Calculated properties

Formula  Space group  Method  Result
CsF₅NiPd  Imma, no. 74  r2SCAN+U  elastic constant (C44) 38.3 GPa; elastic constant (C55) 4.8 GPa; elastic constant (C66) 12.1 GPa
C₇H₅Cl₂FN₂O₃  P1̄, no. 2  r2SCAN+rVV10  elastic constant (C45) -0.3 GPa; elastic constant (C46) -1.3 GPa; elastic constant (C56) -4.4 GPa
MgZn4Ge  F-43m  DFT-r2SCAN  elastic constant (C11) 86.3 GPa; elastic constant (C12) 69.5 GPa; elastic constant (C44) 14.1 GPa
Au₃Ga₄La₂Rh  P4̄m2, no. 115  DFT-r2SCAN  elastic constant (C11) 153 GPa; elastic constant (C12) 64.9 GPa; elastic constant (C13) 95.4 GPa; elastic constant (C33) 139 GPa; elastic constant (C44) 41.7 GPa; elastic constant (C66) 13.7 GPa
Cu₂MgSnTe₄  I4̄2m, no. 121  r2SCAN+rVV10  elastic constant (C11) 64.7 GPa; elastic constant (C12) 42.4 GPa; elastic constant (C13) 41.7 GPa; elastic constant (C33) 68.5 GPa; elastic constant (C44) 25.8 GPa; elastic constant (C66) 28.6 GPa
Sc₃Y₁₃  Amm2, no. 38  DFT-r2SCAN  elastic constant (C11) 83.7 GPa; elastic constant (C12) 18.4 GPa; elastic constant (C13) 31.3 GPa; elastic constant (C22) 84.3 GPa; elastic constant (C23) 17.5 GPa; elastic constant (C33) 84.7 GPa
C₁₈H₁₀BrFNNiS₁₀  P1, no. 1  r2SCAN+rVV10  elastic constant (C44) 11.2 GPa; elastic constant (C55) 7.8 GPa; elastic constant (C66) 8.7 GPa; elastic constant (C14) -0.7 GPa; elastic constant (C15) 0.8 GPa; elastic constant (C16) -1.2 GPa
BBa₂Pt₆Si  R3̄m, no. 166  DFT-r2SCAN  elastic constant (C11) 139 GPa; elastic constant (C12) 106 GPa; elastic constant (C13) 135 GPa; elastic constant (C33) 180 GPa; elastic constant (C44) 39.6 GPa; elastic constant (C14) -6.9 GPa
Al₄Ga₃Nb₂  C2/m, no. 12  DFT-r2SCAN  elastic constant (C46) -11.7 GPa
C₅H₆N₂NiO₆  P1̄, no. 2  r2SCAN+U+rVV10  elastic constant (C11) 64.1 GPa; elastic constant (C12) 25.8 GPa; elastic constant (C13) 35.0 GPa; elastic constant (C22) 36.8 GPa; elastic constant (C23) 40.2 GPa; elastic constant (C33) 180 GPa
AlInSn₂Sr₃  Imm2, no. 44  DFT-r2SCAN  elastic constant (C11) 92.4 GPa; elastic constant (C12) 16.3 GPa; elastic constant (C13) 20.8 GPa; elastic constant (C22) 61.7 GPa; elastic constant (C23) 17.6 GPa; elastic constant (C33) 83.3 GPa
C16H20Cl2CuN4O10  P-1  r2SCAN+rVV10  elastic constant (C24) 5.2 GPa; elastic constant (C25) 4.5 GPa; elastic constant (C26) 1.9 GPa; elastic constant (C34) 1.2 GPa; elastic constant (C35) 1.0 GPa; elastic constant (C36) -0.5 GPa
Ni₂O₆SbY  R3, no. 146  r2SCAN+U  elastic constant (C11) 282 GPa; elastic constant (C12) 140 GPa; elastic constant (C13) 115 GPa; elastic constant (C33) 241 GPa; elastic constant (C44) 87.9 GPa; elastic constant (C14) -5.7 GPa
AlCuNi₆  P4/mmm, no. 123  DFT-r2SCAN  elastic constant (C11) 263 GPa; elastic constant (C12) 173 GPa; elastic constant (C13) 170 GPa; elastic constant (C33) 272 GPa; elastic constant (C44) 134 GPa; elastic constant (C66) 138 GPa
AlMnY  Imma, no. 74  DFT-r2SCAN  elastic constant (C11) 137 GPa; elastic constant (C12) 33.3 GPa; elastic constant (C13) 35.5 GPa; elastic constant (C22) 148 GPa; elastic constant (C23) 35.9 GPa; elastic constant (C33) 134 GPa
In₆ScZr  P4/mmm, no. 123  DFT-r2SCAN  elastic constant (C11) 109 GPa; elastic constant (C12) 55.1 GPa; elastic constant (C13) 55.2 GPa; elastic constant (C33) 107 GPa; elastic constant (C44) 18.8 GPa; elastic constant (C66) 20.1 GPa
Ag₃Ca₄Zn  Pmm2, no. 25  DFT-r2SCAN  elastic constant (C44) 21.7 GPa; elastic constant (C55) 17.1 GPa; elastic constant (C66) 25.4 GPa
CaSb₄Sr  Pm, no. 6  r2SCAN+rVV10  elastic constant (C11) 58.4 GPa; elastic constant (C12) 31.2 GPa; elastic constant (C13) 17.3 GPa; elastic constant (C22) 75.3 GPa; elastic constant (C23) 28.1 GPa; elastic constant (C33) 52.2 GPa
Co₂F₇K₃  C2, no. 5  r2SCAN+U  elastic constant (C46) -1.3 GPa
Sr3Ga2N4  C2/c  DFT-r2SCAN  elastic constant (C46) 13.3 GPa
Nb₃Ta₈W₂  P1̄, no. 2  DFT-r2SCAN  elastic constant (C24) 0.8 GPa; elastic constant (C25) -2.1 GPa; elastic constant (C26) 1.9 GPa; elastic constant (C34) 4.5 GPa; elastic constant (C35) -2.2 GPa; elastic constant (C36) 4.0 GPa
Ba2(O2)F6  P-1  DFT-r2SCAN  elastic constant (C44) 16.6 GPa; elastic constant (C55) 7.7 GPa; elastic constant (C66) 16.0 GPa; elastic constant (C14) -3.1 GPa; elastic constant (C15) -0.6 GPa; elastic constant (C16) 1.3 GPa
HfO₈W₂  P2₁3, no. 198  DFT-r2SCAN  elastic constant (C11) 160 GPa; elastic constant (C12) 73.7 GPa; elastic constant (C44) 29.5 GPa
SrCu(CO3)2  P-1  DFT-r2SCAN  elastic constant (C45) 2.9 GPa; elastic constant (C46) 2.8 GPa; elastic constant (C56) 24.5 GPa